diffusion Monte Carlo on cohesion (with LDA's fixed nodes) run on Ca3BN3 in P4/mmm finished: cohesive energy by diffusion Monte Carlo = 4.89 eV per atom
diffusion Monte Carlo on cohesion (with LDA's fixed nodes) run on tetragonal BaHBr in P4/nmm finished: cohesive energy by diffusion Monte Carlo = 3.63 eV per atom
diffusion Monte Carlo on cohesion (with LDA's fixed nodes) run on NH4HCO2 in Pc finished: cohesive energy by diffusion Monte Carlo = 4.05 eV per atom
diffusion Monte Carlo on cohesion (with LDA's fixed nodes) run on monoclinic AlPO4 in P2_1 finished: cohesive energy by diffusion Monte Carlo = 5.90 eV per atom
diffusion Monte Carlo on cohesion (with LDA's fixed nodes) run on hexagonal LiSiB in P6_3mc finished: cohesive energy by diffusion Monte Carlo = 4.15 eV per atom
diffusion Monte Carlo on cohesion (with LDA's fixed nodes) run on triclinic Ba3As2O6 in P-1 finished: cohesive energy by diffusion Monte Carlo = 5.04 eV per atom
diffusion Monte Carlo on cohesion (with LDA's fixed nodes) run on K8Sb2Se in P3m1 finished: cohesive energy by diffusion Monte Carlo = 2.03 eV per atom
diffusion Monte Carlo on cohesion (with LDA's fixed nodes) run on Mg4TeSe2S in P-4m2 finished: cohesive energy by diffusion Monte Carlo = 3.526 eV per atom
diffusion Monte Carlo on cohesion (with LDA's fixed nodes) run on B2 CsI finished: cohesive energy by diffusion Monte Carlo = 2.93 eV per atom; vs experiment: cohesive energy = 2.7 eV per atom (from formation heats)
diffusion Monte Carlo on cohesion (with LDA's fixed nodes) run on orthorhombic BaTeS3 in Pnma finished: cohesive energy by diffusion Monte Carlo = 3.66 eV per atom
diffusion Monte Carlo on cohesion (with LDA's fixed nodes) run on K-phase YSiO2N in C2/c finished: cohesive energy by diffusion Monte Carlo = 6.754 eV per atom
diffusion Monte Carlo on cohesion (with LDA's fixed nodes) run on diaspore (AlO(OH)) finished: cohesive energy by diffusion Monte Carlo = 5.43 eV per atom